Simulation summary

Task: estimate the DFT (r2SCAN) result for RaSrTa4N8 [P-31m, #162].
Answer: elastic shear modulus 44 GPa and E-modulus 112 GPa

Q: What does harmonic phonons in HSE06 (as a correction to r2SCAN's) give for Ba3SnO5 [I4/mcm, #140]?
A: The lowest HSE06 optical phonon frequency at Γ (negative if imaginary) is -105 cm⁻¹, the highest zone-centre mode wavenumber from HSE06 neglecting LO/TO splitting is 714 cm⁻¹, the minimum phonon frequency over cell-doubling q-points from HSE06 (negative values denote imaginary frequencies) is -133 cm⁻¹, the frequency of the most unstable phonon mode in HSE06 (negative, or 0 if all modes are stable) is -133 cm⁻¹ and the upper limit of the phonon spectrum calculated with HSE06 is 725 cm⁻¹.

Q: What does hybrid DFT (HSE06) give for MoO(SO4) [P4/n, #85]?
A: The E_f is -1.51 eV/atom.

Q: What does DFT (r2SCAN) give for GaMo4Te4Se4 [F-43m, #216]?
A: The E_f is -0.55 eV/atom.

Q: What does DFT (r2SCAN) give for the (101) surface of Fe5Ni2ZnSb16 [P2/m]?
A: The γ_surf is 0.79 J/m2.

Task: estimate the HSE06, as a correction to r2SCAN+rVV10 result for the (010) surface of Cu3TaTe2Se2 [Cmm2].
Answer: IP (HSE06) 4.78 eV and electron affinity (EA) from the HSE06 hybrid functional 3.01 eV

Q: What does G0W0@r2SCAN (with r2SCAN's spin-orbit coupling added) give for ZrMo2O8 (zirconium molybdate) [C2/c, #15]?
A: The computed spin-orbit-corrected G0W0 minimum direct gap is 4.89 eV and the computed E_g,dir − E_g (G0W0+SOC) is 0.10 eV.

Task: estimate the hybrid DFT (HSE06) result for Ti4AgN2 [Cmcm].
Answer: computed band gap 0.00 eV